CoThI (#164) was studied in r2SCAN+rVV10, where its I 5p electron count per atom (filled states) equals 5.2 and its centre of gravity of the occupied I 5p states with respect to the Fermi energy equals -3.78 eV. Sc2CuIn (#123) was studied in DFT-r2SCAN, where its average volume per atom equals 19.7 Å^3/atom.